* Mg in place of Al paired with O in place of N at the 180° domain wall on (11-20) in wurtzite AlN, the armchair inversion boundary, charge 0, defect at (0.333, 0.667, 0) and (0.333, 0.667, -0.5) of the non-polar parent's cell, one defect per 107 Å² of wall: r2SCAN+rVV10 d_min(O) in the preferred domain 1.90 angstrom, Bader charge of O in its preferred domain -1.79 e